DFT results

compound & symmetry & theory & result & measured \\
\hline
Bi$_2$AuS$_2$Cl$_3$ & C2/m & hybrid DFT (HSE06) & theoretical lowest direct bandgap 1.95 eV & - \\
TlAlTe2 & I-4m2 & r²SCAN+rVV10 & crystallographic density D$_x$ 6.36 g/cm^3; energy relative to the most stable decomposition products 77 meV per atom; crystal binding energy relative to isolated atoms 3.25 eV/atom & - \\
BC$_2$N & Pm & r²SCAN+rVV10 & exfoliation energy 23.6 meV/Å^2 & - \\
NaSr2NI2 & P-3m1 & DFT (r2SCAN) & heat of formation -1.33 eV/atom & - \\
K$_2$Tl$_2$Al$_3$F$_{13}$ & P2/m & r²SCAN+rVV10 & theoretical lowest direct bandgap 4.88 eV & - \\
ordered BiTe$_{0.5}$S$_{0.5}$ & P3m1 & DFT (PBE) & heat of formation -0.24 eV/atom & - \\
RbAu & Fm$\bar{3}$m & DFT (PBE) & heat of formation -0.26 eV/atom & - \\
CrO$_2$ & R$\bar{3}$m & r²SCAN+U & E(lowest non-FM order) − E(FM) 5.9 meV per magnetic atom & - \\
PbW$_2$O$_7$ & Fmm2 & hybrid DFT (HSE06) & bandgap calculated with the HSE06 hybrid functional 1.31 eV & - \\
Li7Fe4S8 & Cm & DFT (r2SCAN) & theoretical lowest direct bandgap 0.47 eV & - \\
ferroelectric KH$_2$PO$_4$ & - & r²SCAN+rVV10 & crystallographic density D$_x$ 2.40 g/cm^3; energy relative to the most stable decomposition products -25 meV per atom; crystal binding energy relative to isolated atoms 4.57 eV/atom & KH2PO4 (I-42d): density 2.34 g/cm³ (single crystal, at 273 or 293 K) \\
Y$_3$FeAl$_3$Ge$_2$ & P$\bar{6}$2m & DFT (r2SCAN) & volume 19.5 Å3/atom & - \\